1. Sr2Ag12Al5 in #166: phonons alone in r2SCAN, at 300 K electron mean free path at room temperature 13.4 nm, intrinsic (phonon-limited) resistivity ρe-ph at room temperature (r²SCAN plus SOC correction, if any) 17.41 μΩ-cm
2. SrZnSnSe4 in #43: HSE06 theoretical minimum direct band gap 2.57 eV, theoretical band gap with SOC 2.48 eV [measured: SrZnSnSe4 (orthorhombic): band gap = 2.14 eV]
3. BaYCu10 in #47: r2SCAN mass density 7.66 g/cm3, energy relative to competing phases 35 meV atom⁻¹, cohesion energy 3.83 eV per atom, electronic DOS g(EF) 0.46 per eV per atom
4. ThOs2SiC in #63: the Boltzmann equation for a metal (r2SCAN, scaled by Ziman's formula, with PBEsol's spin-orbit correction) phonon contribution to the resistivity at 77 K from Ziman's formula with the r2SCAN functional and any spin-orbit coupling (SOC) correction 8.66 μΩ-cm
5. MgZn2-type TiZn2, (20-23) slab: r2SCAN surface energy σ 1.9 J/m²
6. Mg5Pd6Ag4Si16 in F-43m: r2SCAN, quasi-harmonic to first order r²SCAN orientation-averaged coefficient of linear thermal expansion at room temperature 13.82 ppm/K, average linear thermal expansion coefficient from 300 to 1000 K calculated with r2SCAN 14.8 ppm/K, thermodynamic Gruneisen parameter γth at room temperature from the r2SCAN meta-GGA 1.95, thermal pressure coefficient αK_T at room temperature calculated with r²SCAN 4.46 MPa/K
7. Sr3GaN3 in #176: r2SCAN theoretical minimum direct band gap 0.98 eV
8. U2NiGe2 in #12: r2SCAN cell volume per atom 19 A^3/atom
9. ordered ZrSn0.25Si0.75 in #11: r2SCAN modulus of elasticity in shear 78 GPa, elastic modulus (E) 197 GPa
10. Mg3MnNi2 in #227: r2SCAN theoretical energy band gap 0.0 eV
11. Bi2O2(C4O4) in #12: rev-vdW-DF2 cell volume per atom 14 A^3/atom
12. Cd5OS4 in I-4m2: r2SCAN+rVV10 mass density 5.14 g/cm3, energy relative to competing phases 52 meV atom⁻¹, cohesion energy 3.01 eV per atom